[r2SCAN+SOC] orthorhombic Zr₂Ti₃N₅ (Immm): density of states within about 0.2 eV of the Fermi energy = 0.421 states/eV per atom
[HSE12] triclinic Co₂NiCu₃Al₆ (P1), Mg incorporated on the Cu sublattice (site 2 of 3), 1 in 9 (remark: doubtful): net magnetic moment of the simulation cell (spin only) = 7.591 μB